Simulation summary

K2BaSnI6 in R3 was studied in MACE-MPA-0 (machine-learned potential), where its B$_{0}$ equals 14 GPa. NaInGeO$_{4}$ in I-4, No. 82 was studied in PBEsol, where its B$_{0}$ equals 42 GPa. Ti$_{3}$Co$_{2}$Cu in P4/mmm, No. 123 was studied in EAM (force field), where its B$_{0}$ equals 123 GPa. Within PBEsol, K$_{2}$Al$_{2}$Se$_{3}$Te in C2, No. 5 is found to have a B$_{0}$ of 25 GPa. Mg3Hg2O5 in C2/m was studied in PBEsol, where its B$_{0}$ equals 134 GPa. MgHg$_{2}$Zn$_{3}$S$_{6}$ in P3m1, No. 156 was studied in PBEsol, where its B$_{0}$ equals 66 GPa. Cu$_{3}$AgIn$_{2}$ in P1, No. 1 was studied in PET-OMat-S (machine-learned potential) (remark: doubtful), where its B$_{0}$ equals 95 GPa. Within HSE12, VWRhPd in Pmmm, No. 47 is found to have a B$_{0}$ of 282 GPa. Within PET-OMAD-S (machine-learned potential), In$_{3}$GaAlP$_{5}$ in Imm2, No. 44 is found to have a B$_{0}$ of 71 GPa. K$_{2}$SCl$_{6}$ in C2/m, No. 12 was studied in PET-MAD-S 1.6 (machine-learned potential), where its B$_{0}$ equals 17 GPa. Within PBEsol, V$_{2}$WNb$_{2}$ in R-3m, No. 166 is found to have a B$_{0}$ of 211 GPa. Within PBEsol, Fr$_{2}$CsK$_{3}$Cl$_{6}$ in C2/m, No. 12 is found to have a B$_{0}$ of 16 GPa. Within PBEsol, V$_{2}$MoAu in P4/nmm, No. 129 is found to have a B$_{0}$ of 214 GPa. RbK4AuBi2 in No. 166 was studied in MACE-MPA-0+D3(BJ) (machine-learned potential), where its B$_{0}$ equals 18 GPa. In$_{4}$NSb$_{2}$As in Cm, No. 8 was studied in MACE-MPA-0 (machine-learned potential), where its B$_{0}$ equals 52 GPa. InGa$_{5}$P$_{4}$As$_{2}$ in P3m1, No. 156 was studied in HSE06, where its B$_{0}$ equals 78 GPa. Mg$_{4}$SiGeO$_{8}$ in P3m1, No. 156 was studied in rigid-ion Morse (force field), where its B$_{0}$ equals 110 GPa. Within PBEsol, Nb3Al5 in Cmmm is found to have a B$_{0}$ of 142 GPa. Within MACE-MPA-0 (machine-learned potential), LaIr$_{2}$Zn$_{2}$ in I4/mmm, No. 139 is found to have a B$_{0}$ of 110 GPa. Within HSE06, Lu$_{4}$PAsBiSb in P2/m, No. 10 is found to have a B$_{0}$ of 74 GPa. ZrPd$_{2}$Ag in I4/mmm, No. 139 was studied in PBEsol, where its B$_{0}$ equals 172 GPa. Y$_{4}$AlGa$_{3}$O$_{12}$ in P-1, No. 2 was studied in MACE-MPA-0+D3(BJ) (machine-learned potential), where its B$_{0}$ equals 191 GPa. Within r2SCAN, GaSiP in R3m, No. 160 is found to have a B$_{0}$ of 90 GPa. Cs2CaCdBi2 in P-4m2 was studied in PBEsol, where its B$_{0}$ equals 18 GPa.